| compound | system | theory | remark | etch product desorption energy [eV] |
|---|---|---|---|---|
| a-HfF4 | reaction Hf* + 4 F* → Hf vacancy + HfF4(g) at a top Hf atom (originally bonded to 6 F), 1.39 nm^2 surface supercell | ωB97M-V//r2SCAN+rVV10 | not checked against measurements; one site of one small amorphous model | 3.05 |
| fluorinated β-Ga2O3(010), with 11.6 F per nm² | reaction Ga(CH3CN)* + 3 F* → Ga vacancy + GaF3(CH3CN)(g) at a top Ga atom (originally bonded to 3 F and 2 O), 1.37 nm² cell | HSE06-D3(BJ)//r2SCAN+rVV10 | not checked against measurements; the surface is metastable, as it has a lower form | 4.65 |
| clean (0001) face of hexagonal-phase La2O3 | reaction La(hfac)3* + 3 H* (on O) → La vacancy holding 3 H + La(hfac)3(g) at a top La atom (originally bonded to 6 O), 1.20 nm^2 surface supercell | rev-vdW-DF2//r2SCAN+rVV10 | not checked against measurements; a state may be metastable; crowded by its periodic images | 4.10 |
| CaF2(111) | reaction CaCl* + F* → Ca vacancy + CaFCl(g) at a top Ca atom (originally bonded to 7 F), 1.52 nm² cell | r2SCAN+rVV10 | not checked against measurements | 6.48 |
| CdF2(111) surface | reaction Cd(hfac)2* → Cd vacancy + Cd(hfac)2(g) at a top Cd atom (originally bonded to 7 F), 1.50 nm^2 surface supercell | HSE06-D3(BJ)//r2SCAN+rVV10 | not checked against measurements | 3.17 |
| fluorinated rutile SnO2(110) slab with 9.3 surface F per nm² | reaction Sn(acac)* + 3 F* → Sn vacancy + SnF3(acac)(g) at a top Sn atom (originally bonded to 5 O and 1 F), 1.29 nm^2 surface supercell | rev-vdW-DF2//r2SCAN+rVV10 | not checked against measurements; sensitive to the slab's thickness | 4.16 |
| a-AlOF | reaction Al(OCH3)* + 2 F* → Al vacancy + AlF2(OCH3)(g) at a top Al atom (originally bonded to 4 F and 2 O), after surface restructuring, in a cell of 1.39 nm² | HSE06-D3(BJ)//r2SCAN+rVV10 | not checked against measurements; one site of one small amorphous model | 5.71 |
| InF3(01-12) | reaction In* + 3 F* → In vacancy + InF3(g) at a top In atom (originally bonded to 6 F), 1.17 nm² cell | rev-vdW-DF2//r2SCAN+rVV10 | not checked against measurements | 4.30 |
| F-terminated α-Al2O3(0001) (10.2 F/nm²) | reaction Al(NH3)2* + 3 F* → Al vacancy + AlF3(NH3)2(g) at a top Al atom (originally bonded to 3 F and 3 O), after surface restructuring, in a cell of 1.37 nm² | rev-vdW-DF2//r2SCAN+rVV10 | not checked against measurements; a state may be metastable; the starting site has a lower form; the surface has many rebuilt forms, and lower ones may exist | 4.54 |
| CoCl2(10-14) with one added CoCl2 unit | reaction Co(acac)* + Cl* → CoCl(acac)(g) at the added Co atom (originally bonded to 4 Cl), 1.49 nm² cell | ωB97M-V//r2SCAN+rVV10 | not checked against measurements | 1.83 |
| Co(0001) with an adatom | reaction Co(CO)3* → Co(CO)3(g) at the added Co atom (originally bonded to 3 Co), 1.31 nm^2 surface supercell | r2SCAN+rVV10 | not checked against measurements; a state may be metastable | 3.78 |
| fluorinated monoclinic HfO2(-111), with 18.3 F per nm² | reaction HfCl4* → Hf vacancy + HfCl4(g) at a top Hf atom (originally bonded to already come out onto the surface, 6.3 Å from its site, and has 6 F), in a rebuilt form of the surface, 1.31 nm² cell | HSE06-D3(BJ)//r2SCAN+rVV10 | not checked against measurements; a state may be metastable; includes a rearrangement of the surface; the surface has many rebuilt forms, and lower ones may exist; the surface is metastable, as it has a lower form | 2.35 |
| CuCl2(001) surface | reaction Cu(C2H5)* + Cl* → Cu vacancy + CuCl(C2H5)(g) at a top Cu atom (originally bonded to 4 Cl), 1.67 nm^2 surface supercell | HSE06-D3(BJ)//r2SCAN+rVV10 | not checked against measurements; a lower magnetic state may exist; a state may be metastable; an electron also moves, which the equation doesn't show; its electronic state is in doubt | 3.10 |
| pristine MgO(100) surface | reaction Mg(Me2amd)2* + 2 H* (on O) → Mg vacancy holding 2 H + Mg(Me2amd)2(g) (Me2amd = N,N'-dimethylacetamidinate) at a top Mg atom (originally bonded to 5 O), 1.41 nm^2 surface supercell | HSE06-D3(BJ)//r2SCAN+rVV10 | not checked against measurements; a state may be metastable | 3.30 |
| amorphous HfO2 with 6.7 F/nm² | reaction HfH2* + 2 F* → Hf vacancy + HfH2F2(g) at a top Hf atom (originally bonded to 5 F and 1 O), 1.19 nm^2 surface supercell | ωB97M-V//r2SCAN+rVV10 | not checked against measurements; one patch of a glass that a learned potential made; the surface is metastable, as it has a lower form | 4.62 |
| GaF3(01-12) at its fivefold site | reaction Ga(HCOO)2* + F* → Ga vacancy + GaF(HCOO)2(g) at a top Ga atom (originally bonded to 5 F), 2.01 nm² cell | rev-vdW-DF2//r2SCAN+rVV10 | not checked against measurements; a state may be metastable | 4.45 |
| bare bixbyite-type In2O3(111) | reaction InCl3(N2H4)2* + 3 H* (on O) → In vacancy holding 3 H + InCl3(N2H4)2(g) at a top In atom (originally bonded to 5 O), 1.78 nm^2 surface supercell | rev-vdW-DF2//r2SCAN+rVV10 | not checked against measurements; a state may be metastable | 2.87 |
| α-AlF3(01-12) with an added AlF3 monomer | reaction Al(hfac)* + 2 F* → AlF2(hfac)(g) at the added Al atom (originally bonded to 5 F), 1.92 nm^2 surface supercell | RPBE//r2SCAN+rVV10 | not checked against measurements; a state may be metastable | 0.47 |
| YF3(010) surface | reaction YI* + 2 F* → Y vacancy + YF2I(g) at a top Y atom (originally bonded to 8 F), 1.66 nm^2 surface supercell | rev-vdW-DF2//r2SCAN+rVV10 | not checked against measurements | 5.46 |
| NiCl2(10-14) surface | reaction Ni(HCOO)* + Cl* → Ni vacancy + NiCl(HCOO)(g) at a top Ni atom (originally bonded to 5 Cl), 1.44 nm^2 surface supercell | HSE06-D3(BJ)//r2SCAN+rVV10 | not checked against measurements | 3.05 |
| HfF4(100) surface | reaction HfI2* + 2 F* → Hf vacancy + HfF2I2(g) at a top Hf atom (originally bonded to 6 F), 1.52 nm^2 surface supercell | rev-vdW-DF2//r2SCAN+rVV10 | not checked against measurements; a state may be metastable | 2.41 |
| fluorinated wurtzite ZnO(10-10), with 11.9 F per nm² | reaction Zn(PMe3)2* + 2 F* → Zn vacancy + ZnF2(PMe3)2(g) at a top Zn atom (originally bonded to 4 F and 1 O), 1.34 nm² cell | RPBE//r2SCAN+rVV10 | not checked against measurements; a state may be metastable; the surface is metastable, as it has a lower form | 1.20 |
| a-HfOF2 | reaction Hf(hfac)2* + 2 F* → Hf vacancy + HfF2(hfac)2(g) at a top Hf atom (originally bonded to 6 F), 1.39 nm^2 surface supercell | HSE06-D3(BJ)//r2SCAN+rVV10 | not checked against measurements; a state may be metastable; crowded by its periodic images; one site of one small amorphous model | 2.57 |
| fluorinated (111) surface of cubic bixbyite Y2O3, 3.1 F atoms/nm² | reaction Y(acac)* + 2 F* → Y vacancy + YF2(acac)(g) at a top Y atom (originally bonded to 3 O and 3 F), 1.94 nm^2 surface supercell | rev-vdW-DF2//r2SCAN+rVV10 | not checked against measurements; a state may be metastable | 6.75 |
| MgCl2(10-14) | reaction Mg(THF)* + 2 Cl* → Mg vacancy + MgCl2(THF)(g) at a top Mg atom (originally bonded to 5 Cl), 1.56 nm² cell | r2SCAN+rVV10 | not checked against measurements | 3.21 |
| fluorine-terminated m-ZrO2(-111) with a F surface density of 18.0 nm⁻² | reaction Zr(Me2amd)* + 3 F* → Zr vacancy + ZrF3(Me2amd)(g) (Me2amd = N,N'-dimethylacetamidinate) at a top Zr atom (originally bonded to already come out onto the surface, 6.4 Å from its site, and has 6 F), after surface restructuring, in a cell of 1.33 nm² | rev-vdW-DF2//r2SCAN+rVV10 | not checked against measurements; includes a rearrangement of the surface; the surface has many rebuilt forms, and lower ones may exist; the surface is metastable, as it has a lower form | 2.39 |
| ScF3(100) at its sixfold site | reaction Sc(CH3)3* → Sc vacancy + Sc(CH3)3(g) at a top Sc atom (originally bonded to 6 F), 1.62 nm² cell | RPBE//r2SCAN+rVV10 | not checked against measurements; includes a rearrangement of the surface; the vacancy's form may be peculiar to r2SCAN+rVV10 | 2.86 |
| β-ZrF4 (100) surface | reaction Zr(THF)2* + 4 F* → Zr vacancy + ZrF4(THF)2(g) at a top Zr atom (originally bonded to 6 F), 1.54 nm^2 surface supercell | rev-vdW-DF2//r2SCAN+rVV10 | not checked against measurements | 3.08 |
| MgF2(110) surface | reaction Mg(CH3)* + F* → Mg vacancy + MgF(CH3)(g) at a top Mg atom (originally bonded to 5 F), 1.58 nm^2 surface supercell | rev-vdW-DF2//r2SCAN+rVV10 | not checked against measurements; a state may be metastable | 3.91 |
| NiF2(110) surface | reaction Ni(acac)* + F* → Ni vacancy + NiF(acac)(g) at a top Ni atom (originally bonded to 5 F), 1.20 nm^2 surface supercell | r2SCAN+rVV10 | not checked against measurements | 5.52 |
| bare anatase TiO2(101) surface | reaction Ti(hfac)4* + 4 H* (on O) → Ti vacancy holding 4 H + Ti(hfac)4(g) at a top Ti atom (originally bonded to 5 O), 1.55 nm^2 surface supercell | ωB97M-V//r2SCAN+rVV10 | not checked against measurements; a state may be metastable; crowded by its periodic images | 2.13 |
| LaF3(0001) | reaction La(CO)* + 3 F* → La vacancy + LaF3(CO)(g) at a top La atom (originally bonded to 9 F), 1.33 nm² cell | RPBE//r2SCAN+rVV10 | not checked against measurements | 2.83 |